Simulation summary

AuBe5-type HfNi5, shear strain of +4.5% between the [110] and [001] directions by PBEsol (remark: doubtful: the k-mesh, or the interpolation on it, may be too coarse) -> mean density of states in a window of roughly ±0.2 eV centred on EF 1.101 states/eV per atom
A15 Ti3Ir (Pm-3n), -3% biaxial strain in the (111) plane, other dimensions held by r2SCAN -> mean density of states in a window of roughly ±0.2 eV centred on EF 1.148 states/eV per atom, energy difference ΔE with respect to the unstrained lattice 37.44 meV atom⁻¹, avg. in-plane stress (+ = tension) -13.10 GPa
TaCo2 (Fd-3m), at the lattice parameters of TaRu2 by PBEsol -> mean density of states in a window of roughly ±0.2 eV centred on EF 2.014 states/eV per atom, spin polarization near EF -17.65 %, largest atomic spin magnetic moment 1.168 μ_B
Ta7W (Im-3m) by PBE -> mean density of states in a window of roughly ±0.2 eV centred on EF 1.226 states/eV per atom
LaSnRuTiO6 (F-43m) by r2SCAN -> mean density of states in a window of roughly ±0.2 eV centred on EF 0.280 states/eV per atom, spin polarization near EF -99.58 %, largest atomic spin magnetic moment 0.801 μ_B
Tl3Al (P-6m2) by revPBE (remark: doubtful) -> mean density of states in a window of roughly ±0.2 eV centred on EF 0.389 states/eV per atom, mean carrier speed at the Fermi energy 8.166 10⁵ m/s
W3Mo2 (Fmmm), (100) in-plane biaxial strain of -1.2% by PBE -> mean density of states in a window of roughly ±0.2 eV centred on EF 0.506 states/eV per atom, energy difference ΔE with respect to the unstrained lattice 8.605 meV atom⁻¹, avg. in-plane stress (+ = tension) -7.014 GPa
molybdenum monocarbide (P63/mmc), at the lattice parameters of MoN by PBE -> mean density of states in a window of roughly ±0.2 eV centred on EF 0.363 states/eV per atom
Mg3Cd (Pm-3m), +0.8% [001] uniaxial strain by PBEsol+SOC -> mean density of states in a window of roughly ±0.2 eV centred on EF 0.414 states/eV per atom, mean carrier speed at the Fermi energy 10.28 10⁵ m/s
MnAs (Pnma), -1.5% biaxial strain in the (001) plane by LDA -> mean density of states in a window of roughly ±0.2 eV centred on EF 0.567 states/eV per atom, spin polarization near EF -51.60 %, largest atomic spin magnetic moment 1.546 μ_B [lab value: unstrained MnAs (NiAs type, P63/mmc): ordered moment 3.4 μB (for Mn)]
antiperovskite Lu3InN (Pm-3m) by r2SCAN -> mean density of states in a window of roughly ±0.2 eV centred on EF 0.382 states/eV per atom
MoZr2N3 (P-3m1) by LDA -> mean density of states in a window of roughly ±0.2 eV centred on EF 0.490 states/eV per atom
Li4Mg (C2/m), +3% biaxial strain in the (001) plane by rSCAN -> mean density of states in a window of roughly ±0.2 eV centred on EF 0.465 states/eV per atom
KGdCr2O6 (P4/mmm), at the lattice parameters of KGdMo2O6 by PBE -> mean density of states in a window of roughly ±0.2 eV centred on EF 0.622 states/eV per atom, largest atomic spin magnetic moment 6.789 μ_B
TaRe (Cmmm), +1% [010] uniaxial strain by PBE -> mean density of states in a window of roughly ±0.2 eV centred on EF 0.508 states/eV per atom, mean carrier speed at the Fermi energy 7.043 10⁵ m/s, energy difference ΔE with respect to the unstrained lattice 1.757 meV atom⁻¹, tension-positive uniaxial stress 3.150 GPa
CoPdSi2 (P21), (001) plane strained biaxially by -4.5%, remaining dimensions unchanged by PBE -> mean density of states in a window of roughly ±0.2 eV centred on EF 0.367 states/eV per atom
YSn2 (Fd-3m) by rSCAN -> mean density of states in a window of roughly ±0.2 eV centred on EF 0.817 states/eV per atom
Pt5AlP (P4/mmm) by PBE -> mean density of states in a window of roughly ±0.2 eV centred on EF 0.145 states/eV per atom
niobium diselenide, 2D slab, biaxial strain ε∥ = +1.2% by PBE -> mean density of states in a window of roughly ±0.2 eV centred on EF 0.936 states/eV per atom, energy difference ΔE with respect to the unstrained lattice 3.357 meV atom⁻¹, mean in-plane 2D stress (positive = tensile) 1.379 N/m
rock salt tantalum carbide (Fm-3m) by PBEsol -> mean density of states in a window of roughly ±0.2 eV centred on EF 0.308 states/eV per atom, mean carrier speed at the Fermi energy 9.803 10⁵ m/s, G_Hill 226.5 GPa, Young's modulus E in the Hill approximation 557.9 GPa, C11 768.6 GPa, C12 135.7 GPa [lab value: shear modulus 220 GPa (B1, 300 K), Young's modulus 560 GPa, C11 595 GPa (B1, single crystal, ultrasonics), C12 150 GPa (B1, single crystal, neutron data)]
KAs2 (Fd-3m) by r2SCAN (remark: doubtful) -> mean density of states in a window of roughly ±0.2 eV centred on EF 0.752 states/eV per atom
WAsBr (P-6m2) by PBE+D3(BJ) -> mean density of states in a window of roughly ±0.2 eV centred on EF 0.748 states/eV per atom
hcp Ta (P63/mmc) by PBEsol -> mean density of states in a window of roughly ±0.2 eV centred on EF 1.234 states/eV per atom, mean carrier speed at the Fermi energy 5.168 10⁵ m/s, total energy with respect to the P42/mnm structure 281.2 meV atom⁻¹
V2NbN3 (P-3m1), on the lattice of Ti2NbN3 by r2SCAN -> mean density of states in a window of roughly ±0.2 eV centred on EF 0.773 states/eV per atom